First-principles data

clean Ni(111) surface, surface Ni atom (bonded to 9 Ni, and to Cl of the adsorbate; level with the adsorbate-free surface's top heavy atom; one of 3 alike) beside reacted MoO2Cl2 (split into ClMoO2 (on Ni) and Cl (on Ni)), adsorbed at a surface density of 1.20 × 10¹⁴ per cm²
functional: r2SCAN on r2SCAN+rVV10 geometries
remark: other products may be lower
Bader charge on Ni in the ground state: 0.12 e
Bader charge on Ni in the core-hole state, including the charge of the hole: 0.25 e
ground-state local spin moment of Ni: 0.75 μ_B
on-site spin magnetic moment μs of Ni (XPS final state, with core hole): -0.04 μ_B
spread of the Ni 2p3/2 initial-state shifts across like atoms (highest minus lowest): 0.07 eV

NbB2 in P6/mmm, Ni migration by the vacancy mechanism, on Nb's site, paired with a vacancy of Nb
functional: r2SCAN meta-GGA
net atomic charge of Ni from Bader analysis, lowest-energy state: 0.22 e
Ni magnetic moment in the lowest-energy configuration: 0 μ_B
relaxation volume in the lowest-energy state: -6.0 Å^3
shortest Ni–B interatomic distance in the most stable configuration: 2.04 Å
shortest Ni–Nb interatomic distance in the most stable configuration: 2.61 Å

an extra Ni atom in amorphous SiO2 of ordinary density, built by bond switching, charge 0, mean over cells' lowest sites
functional: r2SCAN meta-GGA
remark: the glass is a bond-switching model
q_Bader(Ni): 0.11 e
net spin moment: 0.0 μ_B

RuTi in Pm-3m, Ni on Ru's site
functional: r2SCAN meta-GGA
Ni Bader charge: -0.91 e
Ni site moment, m(Ni): 0.85 μ_B
defect relaxation volume: -1.4 Å^3
shortest Ni-Ti interatomic distance: 2.65 Å
shortest Ni-Ru interatomic distance: 3.05 Å

interstitial Ni in amorphous In2O3, charge state +2, averaged over the lowest-energy site in each cell
functional: r2SCAN meta-GGA
remark: a learned potential made the glass; charge or spin leaves the guest in some cells; an electronic state is unsure
q_Bader(Ni): 1.29 e
net spin moment: 1 μ_B

hexagonal tantalum diboride in P6/mmm, Ni diffusion via vacancies, substitutional on the Ta site, paired with V_Ta
functional: r2SCAN meta-GGA
net atomic charge of Ni from Bader analysis, lowest-energy state: 0.26 e
Ni magnetic moment in the lowest-energy configuration: 0 μ_B
relaxation volume in the lowest-energy state: -4.9 Å^3
shortest Ni–B interatomic distance in the most stable configuration: 2.05 Å

bare NiSi(010), in the setting Pnma, whose b is the shortest axis, surface Ni atom (bonded to 4 Si, and to C and Pt of the adsorbate; 0.3 Å above the adsorbate-free surface's top heavy atom) beside reacted Pt(MeCp)Me3 (split into C2H6Pt (on Ni and Si), C6H7 (on Ni and Si) and CH3 (on Si)), coverage 0.89 per nm²
functional: r2SCAN on r2SCAN+rVV10 geometries
remark: the thin slab distorts; the surface is metastable, as it has a lower form; other products may be lower
Bader charge on Ni in the ground state: -0.33 e
Bader charge on Ni in the core-hole state, including the charge of the hole: 0.03 e